MgCaP2Se6 (R3), electrons in the conduction band by r²SCAN with spin–orbit coupling → Seebeck coefficient at 300 K (doping 1e+18 per cm³) -597 μV/K, Seebeck coefficient at 300 K (doping 1e+19 per cm³) -399 μV/K, Seebeck coefficient at 300 K (doping 1e+20 per cm³) -204 μV/K, Seebeck coefficient at 300 K (doping 1e+21 per cm³) -42 μV/K
Mg3Se2S (Cc) by r²SCAN+rVV10 → highest mode slope 10.3 cm-1/GPa, highest mode Gruneisen parameter 1.65, least Gruneisen parameter of modes from 50 cm-1 -1.8, bulk modulus 54 GPa
Ir2BaB2 (I4/mmm) by r2SCAN meta-GGA → highest mode slope 4.1 cm-1/GPa, highest mode Gruneisen parameter 0.69, least Gruneisen parameter of modes from 50 cm-1 0.69, bulk modulus 98 GPa
LiNbO3-type zinc metastannate (R3c) by r2SCAN meta-GGA (remark: signs depend on the cell's orientation) → electrons' part of the Pockels coefficient (r13) -0.33 pm/V, electrons' part of the Pockels coefficient (r33) 0.17 pm/V, electrons' part of the Pockels coefficient (r51) -0.34 pm/V, electrons' part of the Pockels coefficient (r22) -0.15 pm/V
K2LiTiAs2 (Ibam), at 300 K by r²SCAN+rVV10 → median speed (heat carriers along the best direction) 1.8 km/s, median lifetime (heat carriers along the best direction) 9.9 ps
CaBe2P2 (P-3m1), electrons by r²SCAN with spin–orbit coupling (remark: The undoped crystal's own electrons and holes change the coefficient by 10 μV/K or more up to 10¹⁸ per cm³ at 900 K, and the second set's often at heavier doping and lower temperature too. Those values hang on the gap, and on giving electrons and holes the same relaxation time. r2SCAN usually makes a gap too narrow. HSE06 gives these bands a gap of 1.36 eV) → Seebeck coefficient at 300 K (doping 1e+18 per cm³) -611 μV/K, Seebeck coefficient at 300 K (doping 1e+19 per cm³) -413 μV/K, Seebeck coefficient at 300 K (doping 1e+20 per cm³) -219 μV/K, Seebeck coefficient at 300 K (doping 1e+21 per cm³) -58 μV/K
InSbS (Cm) by r²SCAN and r²SCAN+rVV10 → electronic permittivity 10.4, ionic permittivity 5.90, refractive index 3.23, birefringence 0.492, reflectance below the gap 0.278, electronic polarisability 15.1 Å³ per formula unit
Ga2CuAgTe2Se2 (C2) by r²SCAN with spin–orbit coupling (remark: The undoped crystal's own electrons and holes change the coefficient by 10 μV/K or more up to 10¹⁸ per cm³ at 600 K and up to 10¹⁹ at 900 K, and the second set's often at heavier doping and lower temperature too. Those values, of which some even have their sign reversed, hang on the gap, and on giving electrons and holes the same relaxation time. r2SCAN usually makes a gap too narrow. HSE06 gives these bands a gap of 1.07 eV) → undoped Seebeck coefficient with scattering by density of states (300 K) -851 μV/K, undoped Seebeck coefficient with scattering by density of states (600 K) -420 μV/K, undoped Seebeck coefficient with scattering by density of states (900 K) -270 μV/K
Ba2PdO3 (Immm), holes by HSE06 with spin–orbit coupling → Seebeck coefficient at 900 K (doping 1e+18 per cm³) 749 μV/K, Seebeck coefficient at 900 K (doping 1e+19 per cm³) 551 μV/K, Seebeck coefficient at 900 K (doping 1e+20 per cm³) 354 μV/K, Seebeck coefficient at 900 K (doping 1e+21 per cm³) 175 μV/K
IrSbSe4 (C2/m) by r²SCAN with spin–orbit coupling (remark: The undoped crystal's own electrons and holes change the coefficient by 10 μV/K or more up to 10¹⁸ per cm³ at 600 K and up to 10¹⁹ at 900 K, and the second set's often at heavier doping and lower temperature too. Those values hang on the gap, and on giving electrons and holes the same relaxation time. r2SCAN usually makes a gap too narrow. HSE06 gives these bands a gap of 0.95 eV) → undoped Seebeck coefficient (300 K) 127 μV/K, undoped Seebeck coefficient (600 K) 95 μV/K, undoped Seebeck coefficient (900 K) 62 μV/K
Ti7Ca2O16 (R-3), p-type transport by r²SCAN with spin–orbit coupling → highest power factor over relaxation time (300 K) 8.4 ×10¹⁰ W/(m K² s), highest power factor over relaxation time (600 K) 23 ×10¹⁰ W/(m K² s), highest power factor over relaxation time (900 K) 29 ×10¹⁰ W/(m K² s)
Ba2Si3O8 (dibarium trisilicate) (P21) by r2SCAN meta-GGA → elastic constant (C46) -0.4 GPa
MoP2O8 (P21212) by r2SCAN meta-GGA (remark: signs depend on the cell's orientation) → second-harmonic coefficient (d14) 0.89 pm/V
Zn2Ba2P2O (C2/m), electrons in the conduction band by HSE06 with spin–orbit coupling → Seebeck coefficient at 600 K (doping 1e+18 per cm³) -468 μV/K, Seebeck coefficient at 600 K (doping 1e+19 per cm³) -273 μV/K, Seebeck coefficient at 600 K (doping 1e+20 per cm³) -106 μV/K
MgSnO3 (magnesium metastannate) (R3c), T/K = 300 by r2SCAN meta-GGA → lattice thermal conductivity (a) 16 W/(m K), lattice thermal conductivity (b) 16 W/(m K), lattice thermal conductivity (c) 21 W/(m K) [experimental value: MgSnO3 (phase not stated): thermal conductivity = 0.0808 W/(cm K) (321.7 K, bulk density 5.18 g/cm3, water absorption 0.26%)]
ZrHf3O8 (P1) by r2SCAN meta-GGA → refractive indices for light polarised (at θ = 5° from z and φ = 101° from x) 2.167, refractive indices for light polarised (at θ = 85° from z and φ = −93° from x) 2.173, refractive indices for light polarised (at θ = 89° from z and φ = −2° from x) 2.223
AuLaO2 (Immm), T/K = 300 by r2SCAN meta-GGA → median free path (heat carriers) 85 nm, median speed (heat carriers) 1.9 km/s, median lifetime (heat carriers) 36 ps
K3BP2 (C2/c), p-type transport by HSE06 with spin–orbit coupling → Seebeck coefficient at 600 K (doping 1e+18 per cm³) 695 μV/K, Seebeck coefficient at 600 K (doping 1e+19 per cm³) 497 μV/K, Seebeck coefficient at 600 K (doping 1e+20 per cm³) 304 μV/K, Seebeck coefficient at 600 K (doping 1e+21 per cm³) 133 μV/K
SnCl2·2H2O (P21/c) by r²SCAN+rVV10 → vibrational free energy (50 K) 162 meV/atom, vibrational free energy (100 K) 160 meV/atom, vibrational free energy (200 K) 147 meV/atom, vibrational free energy (298 K) 129 meV/atom, vibrational free energy (600 K) 43 meV/atom, vibrational free energy (1000 K) -115 meV/atom
Al7ScN8 (Cm), N 1s XPS peak, reference: TiN, in space group 225 by r2SCAN meta-GGA → binding energy from the valence band top 394.56 eV, binding energy shift -2.61 eV, initial state part of the shift -4.04 eV, screening part of the shift 1.43 eV
Cd4SiS6 (Cc), p-type transport by r²SCAN with spin–orbit coupling → highest power factor over relaxation time (with a coefficient of at least 100 microvolt per K, 300 K) 9.6 ×10¹⁰ W/(m K² s)
Al4As2O9 (Pbam), T/K = 600 by r2SCAN meta-GGA → frequency below which heat is carried in 100 nm grains (50%) 98 cm-1, frequency below which heat is carried in 100 nm grains (90%) 389 cm-1
AgBSe2 (C2/c) by r²SCAN with spin–orbit coupling → undoped conductivity over relaxation time (900 K) 0.0026 ×10¹⁸ per Ω m s
Ag2PdF5 (C2/c) by r2SCAN meta-GGA (remark: without LO-TO splitting) → highest zone-center phonon 531 cm-1
InCu4Ca (F-43m) by r2SCAN meta-GGA → plasma energy 5.1 eV, root mean square Fermi speed 0.57 ×10⁶ m/s, states of both spins at Fermi level 0.49 per eV per atom, electron phonon coupling lambda 0.35, transport electron phonon coupling 0.34, phonon energy below which half of the transport coupling lies 14 meV
LiSrAl3N4 (strontium lithium nitridoaluminate) (P-1), p-type transport by r²SCAN with spin–orbit coupling → Seebeck coefficient at 900 K (doping 1e+18 per cm³) 719 μV/K, Seebeck coefficient at 900 K (doping 1e+19 per cm³) 521 μV/K, Seebeck coefficient at 900 K (doping 1e+20 per cm³) 324 μV/K, Seebeck coefficient at 900 K (doping 1e+21 per cm³) 142 μV/K
Pr(HCO2)3 (praseodymium formate) (R3m) by r2SCAN meta-GGA → rms displacement at 298 K (Pr, c) 0.072 Å, rms displacement at 298 K (Pr, perpendicular to c) 0.078 Å, rms displacement at 298 K (H, c) 0.122 Å, rms displacement at 298 K (H, perpendicular to c) 0.245 Å, rms displacement at 298 K (C, c) 0.092 Å, rms displacement at 298 K (C, perpendicular to c) 0.119 Å
TaB (tantalum monoboride) (Cmcm), electrons in the conduction band by r²SCAN with spin–orbit coupling (remark: The undoped crystal's own electrons and holes change the coefficient by 10 μV/K or more up to 10²¹ per cm³ at 300 K, up to 10²¹ at 600 K and up to 10²¹ at 900 K, and the second set's often at heavier doping and lower temperature too. Those values hang on the overlap, and on giving electrons and holes the same relaxation time. r2SCAN can close a real gap. HSE06 gives these bands no gap) → highest power factor over relaxation time (300 K) 7.5 ×10¹⁰ W/(m K² s), highest power factor over relaxation time (600 K) 26 ×10¹⁰ W/(m K² s), highest power factor over relaxation time (900 K) 48 ×10¹⁰ W/(m K² s)
Cu2BaO3 (Cmmm), T/K = 300 by r2SCAN meta-GGA → median speed (heat carriers along the best direction) 2.4 km/s, median lifetime (heat carriers along the best direction) 5.6 ps
rhombohedral antimony(III) telluride by r²SCAN+rVV10 → mean phonon frequency (Sb) 88 cm-1, mean phonon frequency (Te) 89 cm-1
ZnCa5O6 (C2/m), electrons in the conduction band by HSE06 with spin–orbit coupling → highest power factor over relaxation time (300 K) 2.6 ×10¹⁰ W/(m K² s), highest power factor over relaxation time (600 K) 7.2 ×10¹⁰ W/(m K² s), highest power factor over relaxation time (900 K) 16 ×10¹⁰ W/(m K² s)
SnBSe3 (P1), T/K = 300 by r²SCAN+rVV10 → frequency below which heat is carried (50%) 23 cm-1, frequency below which heat is carried (90%) 82 cm-1